Computed values

compound	system	functional	remark	result
the reaction PO* → O* + P* on Ir(111)	-	RPBE//rev-vdW-DF2	not checked against measurements	energy of reaction with all species adsorbed separately 0.59 eV
cyclo[C(CH2CH3)(SiCl)CHCHCHCH](ads) → cyclo[C(CH2CH3)(Si)CHCHCHCH](ads) + Cl(ads) on the mixed Ru/Si-terminated (110) surface of CsCl-structured RuSi	-	optB88-vdW//rev-vdW-DF2	not checked against measurements	energy of reaction with all species adsorbed separately 0.74 eV
amorphous Ta2O5 with 4.7 OH per nm²	reaction O-H* + SiMe2(NMe2)2 → O-SiMe2(NMe2)* + HNMe2 (SiMe2(NMe2)2 = bis(dimethylamino)dimethylsilane), 1.27 nm² cell	HSE06-D3(BJ)//r²SCAN+rVV10	not checked against measurements; one patch of a glass that a learned potential made; the slab has a lower form	final-state energy with products adsorbed, relative to reactants at infinite separation -2.11 eV; ΔE, separated reactants → separated products -1.29 eV; overall reaction energy, separated reactants to separated products (annealed surface) -1.75 eV; E_des of the gaseous product 0.82 eV
splitting of adsorbed Ta(CH3O)3(NH) into adsorbed Ta(CH3O)3N and one hydrogen adatom on the nitrogen-terminated (10-11) plane of epsilon-phase TaN	-	rev-vdW-DF2	this method puts whole depositions too far uphill	energy of reaction with all species adsorbed separately -0.85 eV
otherwise H-covered 4H-SiC(0001)	reaction H(g) + CH3* → CH2* + H2(g) (abstraction by a radical) at a surface Si atom, a neighbouring Si bears H, 0.98 nm² cell	ωB97M-V//r²SCAN+rVV10	not checked against measurements	energy of reaction between isolated reactants and isolated products -0.04 eV
Mo(CH2CHCH2)2* → Mo(CH2CHCH2)* + CH2CHCH2* on Mo(110)	-	optB88-vdW//rev-vdW-DF2	this method puts whole depositions too far uphill	energy of reaction with all species adsorbed separately 0.26 eV
decomposition of adsorbed cyclo[CH(SiH2)CHCHCHCH] to adsorbed cyclo[CH(SiH)CHCHCHCH] and adsorbed H on Si-terminated IrSi(011) (cell axes b < a < c)	-	rev-vdW-DF2	not checked against measurements	energy of reaction with all species adsorbed separately -0.04 eV
the reaction CH2NH2* → CHNH2* + H* on Al-terminated Al3Ti(110)	-	rev-vdW-DF2	not checked against measurements	energy of reaction with all species adsorbed separately 0.71 eV
monoclinic HfO2(001) after amination, with 3.8 bridging NH2 and 3.8 bridging OH per nm²	etch step *Hf + *NH2 + HF(g) + HF(g) → *Hf-F + HF(g) + NH3(g) (HF turning NH2 into NH3, with a second HF as the proton's relay), 1.06 nm^2 surface supercell	RPBE//r²SCAN+rVV10	not checked against measurements; the surface is metastable, as it has a lower form	E_rxn, isolated reactants to isolated products -0.81 eV; most favorable ΔE_r among the sites examined, with reactants and products both at infinite separation -1.26 eV
dissociation of adsorbed C2H2 into adsorbed CHC and H on Ni/Si-terminated NiSi(010) (b < a < c setting)	-	optB88-vdW//rev-vdW-DF2	not checked against measurements	energy of reaction with all species adsorbed separately 0.65 eV
a-SiO2 slab with 4.1 surface OH per nm²	reaction [C4H11O2Si]* + Ru(tmm)(CO)3 → [C4H11O2Si]Ru(tmm)(CO)2* + CO (Ru(tmm)(CO)3 = tricarbonyl(trimethylenemethane)ruthenium) at a full inhibitor layer of butyltrihydroxysilane (bound by Si(nBu)(OH)3 + H* → SiC4H11O2* + H2O; 2.8 per nm²), less one molecule per cell,, simulation cell cross-section 1.45 nm²	ωB97M-V//r²SCAN+rVV10	not checked against measurements; one patch of a glass that a learned potential made; the slab has a lower form	final-state energy with products adsorbed, relative to reactants at infinite separation 0.54 eV; ΔE, separated reactants → separated products 0.74 eV
clean Ru(0001) surface	reaction [C6H13S]* + Ru(tmm)(CO)3 → [C6H13S]Ru(tmm)(CO)2* + CO (Ru(tmm)(CO)3 = tricarbonyl(trimethylenemethane)ruthenium) at a full inhibitor layer of hexanethiol (bound by HexSH → C6H13S* + ½ H2; 5.7 per nm²), simulation cell cross-section 1.57 nm²	rev-vdW-DF2//r²SCAN+rVV10	not checked against measurements; a spectator ligand has slipped on or left its metal	final-state energy with products adsorbed, relative to reactants at infinite separation 1.18 eV; ΔE, separated reactants → separated products 2.50 eV
C2H4* → 2 CH2* on Co/Si-terminated CoSi(100)	-	rev-vdW-DF2	not checked against measurements	energy of reaction with all species adsorbed separately 0.65 eV
Si(110), with one H on each top Si atom	etch step (*Si)SiF3 + HF(g) + HF(g) → *SiH + HF(g) + SiF4(g) (HF breaking the last Si-Si back bond, with a second HF as the proton's relay; once the site has reacted with 2 HF), 1.25 nm² cell	HSE06-D3(BJ)//r²SCAN+rVV10 with a CCSD(T) cluster correction	not checked against measurements; may include the relief of strain in an etched pit	E(separated products) − E(separated reactants) -2.66 eV; reaction energy before product desorption (relative to isolated reactants) -3.09 eV; ΔE_des for removal of both gas-phase products 0.42 eV
a-As2Se3	reaction As-Se + H2O → As-OH + H-Se of one molecule with one As-Se bond, lowest value found among bonds of this type	r²SCAN+rVV10	this method missed its lab check on reaction energies; a learned potential made the glass; includes a lasting rearrangement of the glass	reaction energy relative to the gas-phase molecule and the pristine glass (negative = exothermic) 0.23 eV
CCN* → C2* + N* on Al/Rh-terminated RhAl(110)	-	rev-vdW-DF2	not checked against measurements	energy of reaction with all species adsorbed separately -0.14 eV
clean TiN(100) surface	reaction MoOCl4 → MoOCl3* + Cl* at a full inhibitor layer of butanethiol (bound by BuSH → C4H9S* + ½ H2; 5.6 per nm²), simulation cell cross-section 1.78 nm²	optB88-vdW//r²SCAN+rVV10	not checked against measurements; other bonds change too; the inhibitors move aside, over an unknown barrier; the reference layer relaxed to a lower form	final-state energy with products adsorbed, relative to reactants at infinite separation 0.12 eV
the reaction MoNI2* + H* → MoNI* + HI* on Mo/N-terminated β-Mo2N(001)	-	optB88-vdW//rev-vdW-DF2	this method puts whole depositions too far uphill	energy of reaction with all species adsorbed separately 1.76 eV
bimolecular surface step from Al(N(CH3)2)3* + Ta(CH3)3Cl2* to Al(N(CH3)2)3Cl* + Ta(CH3)3Cl* on Al3Ta(110) terminated by Al atoms	-	optB88-vdW//rev-vdW-DF2	this method puts whole depositions too far uphill; an adsorbed state has a lower form, perhaps behind a barrier	energy of reaction with all species adsorbed separately -1.42 eV
cyclo[CCH(O)CH2CH2CCHCH2CH]* → cyclo[CCH(O)CH2CH2CCHCHCH]* + H* on Rh(111)	-	optB88-vdW//rev-vdW-DF2	not checked against measurements	energy of reaction with all species adsorbed separately -0.56 eV
elementary step AlF2* + * → AlF* + F* on RuAl(100) with Al termination	-	optB88-vdW//rev-vdW-DF2	this method puts whole depositions too far uphill	energy of reaction with all species adsorbed separately 0.40 eV
the reaction BHN(C(CH3)(NCH3))(CH3)* → BN(C(CH3)(NCH3))(CH3)* + H* on Co(0001)	-	RPBE//rev-vdW-DF2	not checked against measurements	energy of reaction with all species adsorbed separately -1.01 eV
reaction SiI* → I* + Si* on Si-terminated hexagonal MoSi2(10-11)	-	r²SCAN+rVV10//rev-vdW-DF2	not checked against measurements; the surface itself rearranges	energy of reaction with all species adsorbed separately -0.46 eV
loss of one H atom from adsorbed CH3NC(CH3)NCH to the Ni(111) surface, leaving CH3NC(CH3)NC* and H*	-	RPBE//rev-vdW-DF2	not checked against measurements	energy of reaction with all species adsorbed separately -0.53 eV